Computed values

With PET-MAD-S 1.6 (machine-learned potential), we obtain for Cs3RhF6 (Fm-3m) a lowest zone-center optical phonon frequency (negative if imaginary) of -52.85 cm⁻¹. With rVV10, we obtain for CuFePb (P4/nmm) a lowest zone-center optical phonon frequency (negative if imaginary) of 58.96 cm⁻¹. With SOGGA11, we obtain for W2CrMn (Fm-3m) a lowest zone-center optical phonon frequency (negative if imaginary) of 140.2 cm⁻¹. Calculations on ScMnPt2 (P4/mmm) with SevenNet-0 (machine-learned potential) yield a lowest zone-center optical phonon frequency (negative if imaginary) of 67.62 cm⁻¹. With MACE-MPA-0 (machine-learned potential), we obtain for Rb6Bi2SC4O16 (Fd-3) a lowest zone-center optical phonon frequency (negative if imaginary) of -50.99 cm⁻¹. Calculations on BaAgCu2 (R-3m) with HISS yield a lowest zone-center optical phonon frequency (negative if imaginary) of 46.26 cm⁻¹. With EAM (force field), we obtain for Pd3CoPtNi5 (Pm) a lowest zone-center optical phonon frequency (negative if imaginary) of 67.03 cm⁻¹. With PET-OMat-S (machine-learned potential), we obtain for PdCu2Sn4 (R-3m) a lowest zone-center optical phonon frequency (negative if imaginary) of 55.77 cm⁻¹. With r2SCAN+D3(BJ), we obtain for WMo2S5Te (P3m1) a lowest zone-center optical phonon frequency (negative if imaginary) of 22.82 cm⁻¹. Calculations on Ti3Ge (Pm-3n) with r2SCAN yield a lowest zone-center optical phonon frequency (negative if imaginary) of 138.4 cm⁻¹. With HSE06, we obtain for Lu3O (P6_3/mcm) a lowest zone-center optical phonon frequency (negative if imaginary) of 81.58 cm⁻¹. Calculations on Au2LiSb (P4/mmm) with PBEsol yield a lowest zone-center optical phonon frequency (negative if imaginary) of 55.67 cm⁻¹. Calculations on NiCr2SnO6 (R3) with rigid-ion Morse (force field) yield a lowest zone-center optical phonon frequency (negative if imaginary) of 184.9 cm⁻¹. Calculations on La2NSF (C2/m) with PET-MAD-S 1.6 (machine-learned potential) yield a lowest zone-center optical phonon frequency (negative if imaginary) of 69.29 cm⁻¹. Calculations on ordered Mg0.5Zn0.5O (I-42d) (+0.75% isotropic strain within the (001) plane) with PBEsol yield a lowest zone-center optical phonon frequency (negative if imaginary) of 149.9 cm⁻¹, a ⟨ε∞⟩ of 3.768 and a directionally averaged long-wavelength refractive index of 1.941. Calculations on Ca2ZnSb2 (C2/m) with PBEsol yield a lowest zone-center optical phonon frequency (negative if imaginary) of 49.81 cm⁻¹. Calculations on BaRh3Cu2 (P6/mmm) with MACE-MPA-0 (machine-learned potential) yield a lowest zone-center optical phonon frequency (negative if imaginary) of 75.91 cm⁻¹. Calculations on ThSnS3 (P2_1/m) with MACE-MPA-0 (machine-learned potential) yield a lowest zone-center optical phonon frequency (negative if imaginary) of 38.06 cm⁻¹. Calculations on TiMnFeGa (P-43m) with PBEsol yield a lowest zone-center optical phonon frequency (negative if imaginary) of 120.4 cm⁻¹. Calculations on Co5PdPt2 (R3m) with SevenNet-l3i5 (machine-learned potential) yield a lowest zone-center optical phonon frequency (negative if imaginary) of 31.74 cm⁻¹. Calculations on ordered AlP0.75As0.25 (R3m) (at the lattice parameters of Ga4P3As) with PBEsol yield a lowest zone-center optical phonon frequency (negative if imaginary) of 66.11 cm⁻¹, a ⟨ε∞⟩ of 8.547, a directionally averaged long-wavelength refractive index of 2.924 and an optical anisotropy Δn (ne − no) of 0.001. Calculations on Ag6ZnGa (P4/mmm) with PET-MAD-S 1.6 (machine-learned potential) yield a lowest zone-center optical phonon frequency (negative if imaginary) of 68.52 cm⁻¹. With MACE-MPA-0 (machine-learned potential), we obtain for Ga5Al2N5Sb2 (R3m) a lowest zone-center optical phonon frequency (negative if imaginary) of 11.40 cm⁻¹. With SevenNet-l3i5 (machine-learned potential), we obtain for Mg4Co2NiZn (R-3m) a lowest zone-center optical phonon frequency (negative if imaginary) of 75.24 cm⁻¹.